crystal & symmetry & system & theory & density of states within about 0.2 eV of the Fermi level [states/eV per atom] \\
\hline
Y$_{3}$Au$_{5}$(10$\bar{1}$0) slab & P$\bar{6}$2m, hexagonal & 6.3 Å thick layer & HSE06 & 0.547 \\
Y$_{3}$GaSe$_{2}$(010) slab & Immm, orthorhombic & 11.5 Å thick layer & HSEsol & 0.227 \\